Task: estimate the HSEsol result for RaTe (Pm-3m).
Answer: E_form -1.79 eV/atom

Q: What does HSE06 give for Bi2CoMnO6 (R3)?
A: The E_form is -1.33 eV/atom.